Computed values

bare amorphous Al<sub>2</sub>O<sub>3</sub> substrate, reaction HfCl4 → HfCl3* + Cl* at a full inhibitor layer of (dimethylamino)trimethylsilane (bound by SiMe3(NMe2) → SiC4H12N* + CH3*; 0.9 per nm²), in-plane cell area 1.11 nm² by ωB97M-V//r2SCAN+rVV10 (remark: not checked against measurements; in the adsorbed product the ligand only bridges to the surface; one patch of a glass that a learned potential made) => energy of the adsorbed products relative to the separated reactants -2.05 eV
gaseous TaCl4(OPh) by PBE0-D3(BJ) => shortest Ta-Cl distance, centre to ligand 2.274 Å, longest Ta-Cl bond length, centre to ligand 2.328 Å, R(Ta-O), central atom-ligand 1.859 Å, intrinsic atomic orbital (IAO) charge of the central Ta atom 1.40 e, q<sub>Bader</sub>(Ta), central atom 2.68 e
the gas-phase dissociation MoCp2(OMe)⁺ → MoCp2 + OCH3⁺ (rearranged) by ωB97M-V//ωB97X-D3(BJ) (remark: not checked against measurements) => 0 K dissociation energy 4.30 eV
trimolybdenum silicide in Pm-3n, carbon displaced off-center from the molybdenum lattice site by RPBE + defect scattering theory (remark: not checked against measurements) => Δρ<sub>0</sub>/c in the dilute limit 16.3 μΩ cm per at.%
hcp Os(0001)–bcc W(110) contact, lower crystal first, 15:14 ratio of surface cells, max. strain 1%, 11° between close-packed directions of adjacent crystals by DFT (r2SCAN) (remark: an idealized interface) => bottom Os net Bader charge per unit interface area -3.7 e/nm², net Bader charge per unit area of the upper W 3.7 e/nm²
gaseous pentamethoxotantalum (Ta(OMe)5), Ta atom (bonded to 5 O), single molecule in vacuum by HSE06 ΔSCF on r2SCAN+rVV10 geometries (remark: its lab check passed, but lacked some of these elements; its calibration, in a metal, may not carry over; less sure for a transition metal in a compound) => Ta 4f7/2 BE (vs. E<sub>vac</sub>, one-point calibration to experiment) 31.46 eV
non-polar orthorhombic (Pbcn) Hf0.5Zr0.5O2 with Mn on 3.12% of the cation sites and compensating vacancies on 1.56% of the O sites, stress-free, one quasi-random Zr16Hf15MnO63 cell by DFT (PBEsol) (remark: not checked against measurements) => energy relative to the polar orthorhombic Pca2_1 phase 97.7 meV per formula unit
diniobium nitride in P-31m, interstitial Ag (Ag<sub>i</sub>) diffusion by DFT (r2SCAN) => Bader atomic charge of silver in the transition-state configuration -0.70 e, Ag magnetic moment at the saddle point 0.0 μ_B, relaxation volume ΔV<sub>rel</sub> at the transition state 18.4 Å^3, closest Ag-Nb contact in the saddle-point configuration 2.33 Å, closest Ag-N contact in the saddle-point configuration 2.74 Å